Computed values

| Crystal | Case | Method | Average Born effective charge of Zn perpendicular to the c axis [e] | Mean Born effective charge of zinc parallel to the c axis [e] | Average Born effective charge of Na perpendicular to the c axis [e] | Mean Born effective charge of sodium parallel to the c axis [e] | Average Born effective charge of Al perpendicular to the c axis [e] | Mean Born effective charge of aluminum parallel to the c axis [e] |
|---|---|---|---|---|---|---|---|---|
| wurtzite ZnO with Na on 25% of the cation sites and Al on 25% of the cation sites | stress-free, one quasi-random Zn24Na12Al12O48 cell | r2SCAN+rVV10 | 1.98 | 2.05 | 1.00 | 1.04 | 2.60 | 2.64 |